Computed values

## a-HfO2 with a surface OH coverage of 6.7 per nm², HfCl4 adsorbed on a full inhibitor layer of butanoic acid (bound by nPrCOOH + OH* → C4H7O2* + H2O; 5.0 per nm²), 1.19 nm² supercell
rev-vdW-DF2//r²SCAN+rVV10 results
remark: not checked against measurements; one patch of a glass that a learned potential made
adsorption energy for molecular (undissociated) adsorption, negative if favorable: -0.41 eV

## bare ruthenium(0001), bis(ethylcyclopentadienyl)ruthenium adsorbed on a full inhibitor layer of benzoic acid (bound by PhCOOH → C7H5O2* + ½ H2; 1.9 per nm²), less one molecule per cell,, 1.57 nm² supercell
rev-vdW-DF2//r²SCAN+rVV10 results
remark: not checked against measurements; the inhibitors move aside, over an unknown barrier
adsorption energy for molecular (undissociated) adsorption, negative if favorable: -2.13 eV

## bare TiN(100), Mo(CO)6 adsorbed on a full inhibitor layer of butanethiol (bound by BuSH → C4H9S* + ½ H2; 5.6 per nm²), less one molecule per cell,, 1.78 nm² cell
r²SCAN+rVV10 results
remark: not checked against measurements; the reference layer relaxed to a lower form
adsorption energy for molecular (undissociated) adsorption, negative if favorable: -0.41 eV

## a-MoO3 surface (4.1 OH nm⁻²) representing the native oxide of molybdenum, bis(ethylcyclopentadienyl)ruthenium adsorbed on a full inhibitor layer of 3-hexyne (bound by hexyne + H* → C6H11*; 2.7 per nm²), 1.46 nm² supercell
r²SCAN+rVV10 results
remark: not checked against measurements; one patch of a glass that a learned potential made
adsorption energy for molecular (undissociated) adsorption, negative if favorable: -0.68 eV

## bare W(110), bis(acetylacetonato)dioxomolybdenum adsorbed on a full inhibitor layer of bis(dimethylamino)dimethylsilane (bound by SiMe2(NMe2)2 → SiC4H12N* + C2H6N*; 1.3 per nm²), less one molecule per cell,, 1.48 nm² cell
r²SCAN+rVV10 results
remark: not checked against measurements
adsorption energy for molecular (undissociated) adsorption, negative if favorable: -6.12 eV

## bare copper(111), bis(ethylcyclopentadienyl)ruthenium adsorbed on a full inhibitor layer of butylphosphonic acid (bound by BuPO3H2 → PC4H10O3* + ½ H2; 5.4 per nm²), less one molecule per cell,, 1.48 nm² supercell
r²SCAN+rVV10 results
remark: not checked against measurements; the reference layer relaxed to a lower form
adsorption energy for molecular (undissociated) adsorption, negative if favorable: -0.59 eV

## Mo(110), with half a layer of O in threefold hollows (2×1), (cyclopentadienyl)tris(dimethylamido)hafnium adsorbed, 1.12 nm² cell
rev-vdW-DF2//r²SCAN+rVV10 results
remark: not checked against measurements; crowded by its periodic images
adsorption energy for molecular (undissociated) adsorption, negative if favorable: -1.48 eV

## bare platinum(111), MoCl5 adsorbed on a full inhibitor layer of butylphosphonic acid (bound by BuPO3H2 → PC4H10O3* + ½ H2; 4.8 per nm²), less one molecule per cell,, 1.67 nm² supercell
optB88-vdW//r²SCAN+rVV10 results
remark: not checked against measurements; the reference layer relaxed to a lower form
adsorption energy for molecular (undissociated) adsorption, negative if favorable: -1.69 eV

## model ruthenium native oxide, disordered RuO2 on Ru(0001), OH density 3.8 per nm², MoCl5 adsorbed on a full inhibitor layer of butanethiol (bound by BuSH + OH* → C4H9S* + H2O; 3.8 per nm²), less one molecule per cell,, 1.57 nm² supercell
r²SCAN+rVV10 results
remark: not checked against measurements; it binds more strongly between the inhibitors; its electronic state is in doubt; one patch of a glass that a learned potential made; the adsorbed precursor is ionized, so this holds only at about one per cell; the reference layer relaxed to a lower form
adsorption energy for molecular (undissociated) adsorption, negative if favorable: -1.11 eV

## a-SiO2 with a surface OH coverage of 4.1 per nm², dicarbonyl(methylcyclopentadienyl)(nitrosyl)molybdenum adsorbed on a full inhibitor layer of bis(dimethylamino)dimethylsilane (bound by SiMe2(NMe2)2 + H* → SiC4H12N* + C2H7N; 2.1 per nm²), 1.45 nm² supercell
optB88-vdW//r²SCAN+rVV10 results
remark: not checked against measurements; one patch of a glass that a learned potential made; the slab has a lower form
adsorption energy for molecular (undissociated) adsorption, negative if favorable: -1.01 eV

## bare rhodium(111), MoCl5 adsorbed on a full inhibitor layer of butanethiol (bound by BuSH → C4H9S* + ½ H2; 7.0 per nm²), 0.99 nm² supercell
rev-vdW-DF2//r²SCAN+rVV10 results
remark: not checked against measurements; its electronic state is in doubt; r2SCAN+rVV10's magnetism here may be an artefact; the adsorbed precursor is ionized, so this holds only at about one per cell
adsorption energy for molecular (undissociated) adsorption, negative if favorable: -0.90 eV

## uncovered WC(0001) terminated by W, (cyclopentadienyl)tris(dimethylamido)hafnium adsorbed, 0.88 nm² supercell
RPBE//r²SCAN+rVV10 results
remark: not checked against measurements
adsorption energy for molecular (undissociated) adsorption, negative if favorable: 0.38 eV

## bare CoSi2(111) slab with a Si-Co-Si top trilayer, tricarbonyl(trimethylenemethane)ruthenium adsorbed on a full inhibitor layer of (dimethylamino)trimethylsilane (bound by SiMe3(NMe2) → SiC5H14N* + H*; 2.7 per nm²), less one molecule per cell,, 1.10 nm² supercell
optB88-vdW//r²SCAN+rVV10 results
remark: not checked against measurements
adsorption energy for molecular (undissociated) adsorption, negative if favorable: -0.97 eV

## Si0.5Ge0.5(100)-(2×1):Cl (1 Cl per dimer atom), GeCl4 adsorbed, 1.22 nm² supercell
HSE06-D3(BJ)//r²SCAN+rVV10 results
remark: not checked against measurements; one random arrangement of the alloy
adsorption energy for molecular (undissociated) adsorption, negative if favorable: -0.38 eV

## Cu2O(100) with 5.6 bridging OH per nm² (a model of copper's native oxide), carrying the product of O-H* + MoO2Br2 → O-MoO2Br* + HBr, H2 adsorbed, 1.43 nm² cell
rev-vdW-DF2//r²SCAN+rVV10 results
remark: not checked against measurements
adsorption energy for molecular (undissociated) adsorption, negative if favorable: -0.10 eV

## amorphous Al2O3 with 7.2 OH per nm², carrying the product of Mo(MeCp)(CO)2(NO) → Mo(MeCp)(CO)(NO)* + CO, H2 adsorbed, 1.11 nm² supercell
HSE06-D3(BJ)//r²SCAN+rVV10 results
remark: not checked against measurements; one patch of a glass that a learned potential made; the slab has a lower form
adsorption energy for molecular (undissociated) adsorption, negative if favorable: -0.13 eV